Computed values

N12 gives a (001) slab of Au6Cu5In (t_film ≈ 13 Å, surface ∥ parent {110}_cubic) a calculated band gap of 0.00 eV.
r2SCAN+D3(BJ) gives the Pd(Pt) defect in cubic MgIrPtZn (F-43m, no. 216) (1 of 8 replaced) a density of states within about 0.4 eV of the Fermi level of 0.273 states/eV per atom.
HSE06 predicts that C substituting for B in LaOs2B2 (Fddd) (1 in 12) has a density of states within about 0.4 eV of the Fermi level of 0.267 states/eV per atom.
SCAN gives the N(i)⁰ defect in cubic trihafnium tetranitride (I-43d, no. 220) (nitrogen-rich, 28 atoms/cell) (remark: doubtful: it includes the strain energy of another functional's geometry) a defect formation energy of 4.02 eV.
PET-OMAD-S+D3(BJ) (machine-learned potential) gives monoclinic ordered WSe1.5Te0.5 (P2/m, no. 10) a lowest optical phonon at the zone centre (negative if imaginary) of 27.53 cm⁻¹.
r2SCAN predicts that TaIrRh (P63/mmc) has a lattice constant a of 4.390 Å and a lattice constant c of 5.458 Å.
r2SCAN+rVV10 gives the Sb(Sn) defect (site 3 of 3) in trigonal Sn5Te7 (P-3m1, no. 164) (with 5% antimony) a density of states within about 0.4 eV of the Fermi level of 0.491 states/eV per atom.
optPBE-vdW gives the (1 0 0) surface of tetragonal Rh3Ni (I4/mmm, no. 139) (thickness t = 3.7 Å) (remark: doubtful) a net moment of 0.33 μB/atom.